DFT results

Formula	System	Method	Remark	log10 of the uptake rate ratio of W(110) to SiO2 at 250 °C
bare W(110) versus amorphous SiO2 with 4.1 OH per nm²	initial uptake of Hf(NO3)4 after the inhibitor acetic acid (100 Pa; a full layer wherever it stays), precursor at 10 Pa	transition-state theory on r2SCAN+rVV10 (no better than guessing on published processes)	this method missed its lab check on sticking probabilities; first steps on ideal surfaces, not a film's selectivity; one patch of a glass that a learned potential made; the slab has a lower form; this approach missed its lab check on selectivity; uptake on W(110) is rough	8.7